First-principles data

| formula | space group | method | result |
|---|---|---|---|
| monoclinic Sc5HfC4(001) surface | C2/m, #12 | r²SCAN | work function 2.88 eV |
| monoclinic Ba2GaSn3 | Cm, #8 | r²SCAN | net spin moment 0.00 μB/atom |
| orthorhombic Y5HfIr6 | Cmmm, #65 | r²SCAN | mean atomic volume 19.5 Å³/atom |
| orthorhombic Sc2Se3 | Fddd, #70 | r²SCAN+rVV10 | net spin moment 0.00 μB/atom |